{"formula": "Ti₃PtN", "sg": "Cmcm", "xc": "r2SCAN meta-GGA", "mean Bader charge (Ti) [e]": 1.40, "mean Bader charge (Pt) [e]": -2.26, "mean Bader charge (N) [e]": -1.92}